Q: What does r²SCAN give for Zr3Te (space group I-4)?
A: The hyperbolic bandwidth is 0.00 eV, the CIELAB chroma is 4, the CIE 1976 lightness (L*) is 79, the CIE a* is 0.00, the CIE 1976 colour parameter b* is 4 and the lowest of the three principal plasma energies is 1.23 eV.

Task: estimate the r²SCANh result for ilmenite-type manganese metagermanate (space group R-3).
Answer: r2SCANh band gap 3.12 eV

Q: What does r²SCAN+rVV10 give for KP (potassium monophosphide) (space group P2_12_12_1)?
A: The net spin moment is 0.00 Bohr magnetons per atom.

Task: estimate the r²SCAN result for the DyPSe4(0 0 1) surface (space group P-1) (remark: 4f levels left out).
Answer: ionization potential (IP) 6.25 eV

Task: estimate the r²SCAN+rVV10 result for CoTaTi2 (space group Fm-3m).
Answer: incompressibility 141 GPa

Task: estimate the r²SCAN result for Al2GeSe (space group Pna21).
Answer: incompressibility 63 GPa

Task: estimate the the Boltzmann equation for a metal (r²SCAN, scaled by Ziman's formula, with PBEsol's spin-orbit correction) result for AuGeTe (space group Pmn2_1).
Answer: phonon contribution to the resistivity at 77 K from Ziman's formula with the r2SCAN functional and any spin-orbit coupling (SOC) correction 8.64 μΩ-cm

Q: What does r²SCAN give for BiO(IO3) (space group Pca21)?
A: The r2SCAN electronic dielectric constant is 5.28.

Task: estimate the r²SCAN result for CdMg2S3 (space group Fdd2).
Answer: modulus of rigidity 20 GPa and tensile modulus 53 GPa

Q: What does Boltzmann equation in r²SCAN+rVV10 give for SnTm2Te (space group I4_1/amd)?
A: The coherence fraction κ_C/(κ_P + κ_C) at 300 K from r2SCAN BTE calculations is 1.36 % and the mean relative phonon linewidth at 300 K (BTE, r2SCAN) is 0.55 %.

Q: What does r²SCAN+U give for V2P3O10 (space group P2_1/m)?
A: The modulus of rigidity is 60 GPa and the tensile modulus is 154 GPa.

Q: What does r²SCANh, of the electrons alone, at long wavelengths give for K2PbO3 (potassium plumbate) (space group Cmc2_1)?
A: The optical anisotropy Δn is 0.246 and the refraction index is 1.805.

Q: What does strained cells' levels (r²SCAN, without spin-orbit coupling) give for Ta8SrO14 (space group Pbam)?
A: The deformation potential constant for holes is 1.3 eV.

Task: estimate the r²SCAN+U result for Co2P5O15 (space group P2/c) (remark: the magnetic order is undecided).
Answer: net spin moment 0.00 Bohr magnetons per atom

Task: estimate the PBEsol, with HSE06's band energies result for ilmenite-type magnesium metagermanate (space group R-3).
Answer: acoustic-phonon share of the inverse hole mobility 1/μ_h (nearest 5%) 10 %, hole transport lifetime τ_tr 9 fs, mobility of holes in the c direction for tetragonal, trigonal or hexagonal symmetry 3 cm²/(V s), hole mobility μ_h along the most favorable axis, calculated with full matrix elements 7 cm²/(V s), abs(S) at n_h = 10¹⁸ cm⁻³ (same model) 710 μV/K and hole density-of-states effective mass (HSE06 bands) 9.70 m0

Q: What does r²SCAN give for GaZnLa (space group C2/m)?
A: The net spin moment is 0.00 Bohr magnetons per atom.

Task: estimate the r²SCAN result for V2NbC (space group Cmcm).
Answer: E_form -0.42 eV atom⁻¹

Task: estimate the HSE06 result for RhLa3O6 (space group R-3).
Answer: calculated E_gap 3.46 eV

Task: estimate the r²SCAN result for monoclinic V6C5 (space group C2/m).
Answer: modulus of rigidity 185 GPa and tensile modulus 444 GPa

Q: What does HSE06+D3 give for NdSb3Te6 (space group R-3m) (remark: 4f levels left out)?
A: The calculated smallest valence-to-conduction band separation at the same k-point is 0.84 eV and the calculated band gap including spin-orbit coupling is 0.61 eV.

Q: What does r²SCAN give for Co8MnHf3 (space group R3m)?
A: The E_form is -0.27 eV atom⁻¹.

Task: estimate the r²SCAN result for AlTi2N (space group P6_3/mmc).
Answer: product λ⟨ω²⟩ of EPC constant and mean square phonon frequency in r2SCAN, with any SOC correction 498 meV² and logarithmic moment ω_log of the Eliashberg spectral function at the r2SCAN level, after any spin-orbit correction 36.0 meV

Task: estimate the r²SCAN result for Rh4Ru (space group R-3m).
Answer: modulus of rigidity 174 GPa and tensile modulus 436 GPa

Task: estimate the r²SCAN+U result for V2ZnSrO7 (space group P2_1/c).
Answer: volume 13.3 Å³ per atom